clean AlAs (110) facet, neutral N atom on As's site, slab model with a 1.36 nm² lateral cell
functional: r2SCAN+rVV10
mean length of the N atom's bonds to the host (in the top atomic layer): 1.85 Å
mean length of the N atom's bonds to the host (in the second atomic layer): 1.99 Å
mean length of the N atom's bonds to the host (in the third atomic layer): 2.02 Å
mean length of the N atom's bonds to the host (in the fourth atomic layer): 2.01 Å
mean length of the N atom's bonds to the host (in the sixth atomic layer): 2.02 Å